[PBE0-D3(BJ)//ωB97X-D3(BJ)] gaseous PtI4, name: platinum tetraiodide (remark: not checked against measurements; probably a little low, as the bonds to iodine come out too short): vertical first electron affinity = 3.94 eV, anion VDE = 4.10 eV
[harmonic transition-state theory on RPBE//rev-vdW-DF2] decomposition SiH₂I₂* → SiHI₂* + H* over Si-terminated IrSi(011), indexed with b < a < c (remark: it probably has a faster way to split; the reactant is unbound in this method, so this means little): log₁₀ of the forward rate constant kf (s⁻¹) at 200 °C = 12.5, log₁₀ of the forward rate constant kf (s⁻¹) at 300 °C = 12.5, log₁₀ of the forward rate constant kf (s⁻¹) at 400 °C = 12.4
[DD-RSH-CAM] α-molybdenum(VI) oxide in Pnma, interstitial potassium atom (remark: a lower state may be missing; the carriers may be the host's own; a further charge may be stable; this method missed its lab check): highest stable charge state = 1 e, minimum stable charge state = 0.00 e
[HSE06 on r²SCAN geometries] Ga₂O₃ in the amorphous state, Ga atom (bonded to 5 O at 1.87 to 1.98 Å) (the higher in coupling of 2 such), melt-quench model no. 4, without defects (remark: such values missed their lab check; a learned potential made the glass; the sign means little, as η is near 1): quadrupole interaction constant C_Q of the ⁷¹Ga nucleus = 15.8 MHz
[HSE06 on r²SCAN+rVV10 geometries] zinc blende ZnO with uncompensated vacancies on 4.17% of the O sites, σ = 0, Zn₄₈O₄₆ supercell (remark: not checked against measurements): energy relative to the wurtzite-type (B4) structure = 21.9 meV per formula unit
[r²SCAN] amorphous Ga-Zn oxide (Ga:Zn = 2:1), O atom (bonded to 2 Ga and 1 Zn; 3.05 Å from the defect) at an O vacancy holding two H (charge +2; as one H on metal and a hydroxyl; the missing O was bonded to 3 Ga; nearest metals Ga at 1.6 Å, Ga at 2.0 Å, Ga at 2.3 Å, Zn at 3.1 Å and Ga at 3.2 Å) (remark: such values missed their lab check; a learned potential made the glass): ¹⁷O C_Q = 4.67 MHz, asymmetry ηQ of the quadrupole coupling tensor = 0.23
[r²SCAN] β-Ta2H in C222, r2SCAN structure, axes a < b < c: areal ballistic conductance for transport normal to the (001) plane = 0.752 ×10¹⁵ S/m², areal ballistic conductance for transport normal to the (100) plane = 0.923 ×10¹⁵ S/m², areal ballistic conductance for transport normal to the (010) plane = 0.771 ×10¹⁵ S/m², areal ballistic conductance for transport normal to the (110) plane = 0.852 ×10¹⁵ S/m², areal ballistic conductance for transport normal to the (101) plane = 0.861 ×10¹⁵ S/m², areal ballistic conductance for transport normal to the (011) plane = 0.812 ×10¹⁵ S/m²
[r²SCAN+rVV10] Si(001)-2×1 surface without adsorbates, band of the antisymmetric Ge-H stretch of GeH3 bonded to Si (2 modes per cell) at the reacting site after the step GeH4(g) → GeH3* + H* (at the two atoms of one dimer (bare Si and bare Si)), slab model with a cell area of 2.4 nm² (remark: the product may have lower forms): lowest harmonic frequency in the band = 2135 cm⁻¹, highest harmonic frequency in the band = 2150 cm⁻¹, harmonic frequency (E ⊥ surface) = 2150 cm⁻¹, harmonic wavenumber for an electric field parallel to the surface = 2138 cm⁻¹